At the r²SCAN+rVV10 level, N2 adsorbed on chlorinated rutile TiO2(110), with 2.6 terminal Cl and 2.6 bridging Cl per nm² (coverage 0.87 per nm², intact) (remark: not checked against measurements; depends on the slab's thickness) shows an electronic adsorption energy ΔE_ads, exothermic negative of -0.43 eV.
At the r²SCAN+rVV10 level, atomic nitrogen on the bare Ru(10-10) surface (surface coverage 1.09 /nm²) (remark: this method missed its lab check) shows an electronic adsorption energy ΔE_ads, exothermic negative of -5.64 eV and an adsorption energy referenced to half a gas-phase N2 molecule of -0.85 eV.